| Formula | Space group | Functional | Result |
|---|---|---|---|
| LaAgTeSe | P2₁/c, #14 | r²SCAN+rVV10 | gap slope with pressure -22.2 meV/GPa; calculated gap slope with log volume 1.26 eV; calculated least direct gap slope with log volume 1.26 eV; hydrostatic bulk modulus 56.6 GPa |
| Sc2Ir4AlSi3 | P-4m2 | r2SCAN | electrons per atom (filled shells, Sc 3d) 1.7; band centre from the Fermi level (filled shells, Sc 3d) -2.30 eV; electrons per atom (filled shells, Ir 5d) 8.2; band centre from the Fermi level (filled shells, Ir 5d) -3.47 eV; electrons per atom (filled shells, Al 3p) 2.2; band centre from the Fermi level (filled shells, Al 3p) -4.32 eV |